First-principles data

| Compound | Space group | System | Functional | Remark | Isotropic ²⁷Al hyperfine coupling a [MHz] | Axial ²⁷Al hyperfine coupling b (A∥ = a + 2b) [MHz] |
|---|---|---|---|---|---|---|
| w-AlN | - | complex formed by a Be atom occupying an Al lattice site and a Ti atom occupying an Al lattice site (BeAl–TiAl), charge -1, spin 1/2, about Cs symmetry, nucleus: Al with 4 N at 1.88 to 1.90 Å, 2.94 Å from the atom with the most spin, mean of 2 alike | r2SCAN on HSE06 geometries | the isotropic part lacks core polarization | 15.0 | 0.54 |
| α-Al2O3 | R-3c, No. 167 | complex formed by a Ge atom occupying an Al lattice site and a Zr atom occupying an Al lattice site (GeAl–ZrAl), charge +1, spin 1/2, about C3 symmetry, nucleus: Al with 6 O at 1.83 to 1.98 Å, 3.41 Å from the atom with the most spin, mean of 3 alike | DD-PBE0 on HSE06 geometries | this charge is never the stable one; the isotropic part lacks core polarization | 3.96 | 0.61 |